According to r2SCAN, the P<sub>O</sub> defect in IGZO (InGaZnO<sub>4</sub>) in P2/m, no. 10 (ordered Ga/Zn rows, defect charge -1, site: O, first shell: 1 × Zn at 1.98 Å, 3 × In at 2.15–2.17 Å) has a Bader charge on a single Zn atom at 2.2 Å from the defect centre of 1.15 e, an avg. Bader charge (3 In sites, 2.4 Å from defect center) of 1.69 e, a Bader charge on a single O atom at 3.0 Å from the defect centre of -1.30 e, an avg. Bader charge (3 O sites, 3.1 Å from defect center) of -1.30 e, an avg. Bader charge (2 O sites, 3.2 Å from defect center) of -1.31 e and an avg. Bader charge (5 O sites, 3.4 Å from defect center) of -1.30 e.